## RbNiMoCl6 (space group P2221)
r2SCAN+U+rVV10 results
calculated density: 3.01 g cm⁻³
energy above the convex hull of competing phases: 80 meV per atom

## Ti2Co4GeAs (space group No. 123)
r²SCAN results
calculated density: 8.09 g cm⁻³
cohesive energy (E_coh): 4.81 eV per atom
Fermi-level density of states: 0.181 per eV per atom

## SrLaNiO4 (space group No. 123)
r²SCAN results
calculated density: 6.39 g cm⁻³
cohesive energy (E_coh): 5.73 eV per atom
Fermi-level density of states: 0.13 per eV per atom

## NaCuPdO2 (space group No. 74)
r2SCAN+rVV10 results
calculated density: 5.24 g cm⁻³
energy above the convex hull of competing phases: 97 meV per atom
cohesive energy (E_coh): 3.95 eV per atom